compound	space group	functional	result
orthorhombic CrB	-	PET-OMAD-S (machine-learned potential)	G_H 200.2 GPa; Hill-averaged Young's modulus 483.8 GPa; Poisson's ratio (Hill) 0.208; polycrystalline P-wave velocity 9.203 km s⁻¹; isotropic aggregate V_S 5.588 km s⁻¹; Θ_D (elastic) 914.2 K
Mg₂La₃Zn	Cmmm, orthorhombic	PET-OMat-S (machine-learned potential)	G_H 16.34 GPa; Hill-averaged Young's modulus 42.57 GPa; Poisson's ratio (Hill) 0.302; polycrystalline P-wave velocity 3.407 km s⁻¹; isotropic aggregate V_S 1.813 km s⁻¹; Θ_D (elastic) 195.1 K
Sr₂PdLiN	P4/mmm, tetragonal	hybrid DFT (HSE06)	G_H 31.93 GPa; Hill-averaged Young's modulus 78.62 GPa; second-order elastic constant C11 116.3 GPa; second-order elastic constant C12 28.72 GPa; second-order elastic constant C13 18.20 GPa; second-order elastic constant C33 83.49 GPa
Na₂SnZrSe₃S	Pm, monoclinic	SevenNet-l3i5 (machine-learned potential)	G_H 16.17 GPa; Hill-averaged Young's modulus 41.86 GPa; maximum phonon frequency at Γ (simulation cell) 236.7 cm^-1; mixing enthalpy with respect to P2/m Na₂SnZrSe₄ and P2/m Na₂SnZrS₄ 1.436 meV per atom; Poisson's ratio (Hill) 0.294; polycrystalline P-wave velocity 3.582 km s⁻¹
Hg₃SSeTe	Cm, monoclinic	DFT (LDA)	G_H 14.93 GPa; Hill-averaged Young's modulus 41.09 GPa; Poisson's ratio (Hill) 0.376; polycrystalline P-wave velocity 3.048 km s⁻¹; isotropic aggregate V_S 1.358 km s⁻¹; Θ_D (elastic) 148.9 K
Cs₅AuO₂S	P4/mmm, tetragonal	SevenNet-l3i5 (machine-learned potential)	G_H 6.12 GPa; Hill-averaged Young's modulus 16.63 GPa; second-order elastic constant C11 30.94 GPa; second-order elastic constant C12 7.55 GPa; second-order elastic constant C13 13.53 GPa; second-order elastic constant C33 56.51 GPa
Mg₂Pd₃Sn	P-3m1, trigonal	PET-OMAD-S (machine-learned potential)	G_H 36.00 GPa; Hill-averaged Young's modulus 97.44 GPa; second-order elastic constant C11 179.4 GPa; second-order elastic constant C12 80.54 GPa; second-order elastic constant C13 68.74 GPa; second-order elastic constant C33 202.8 GPa
BaSrMgAs₂	Cm, monoclinic	MACE-MPA-0 (machine-learned potential)	G_H 20.57 GPa; Hill-averaged Young's modulus 51.93 GPa; maximum phonon frequency at Γ (simulation cell) 242.0 cm^-1; mixing enthalpy with respect to Cmc21 Ba₂MgAs₂ and Cmc21 Sr₂MgAs₂ 8.885 meV per atom; Poisson's ratio (Hill) 0.263; polycrystalline P-wave velocity 3.874 km s⁻¹